Within r2SCAN, NiO (Fm-3m) is found to have a magnetization M of 0.00 μB/atom.